Simulation summary

Within MACE-MPA-0 (machine-learned potential), monoclinic AlGaB2N4 (Cm) (+3% uniaxial strain along [001]) is found to have an energy relative to the unstrained cell of 8.823 meV/atom and a uniaxial stress, positive in tension of 11.28 GPa.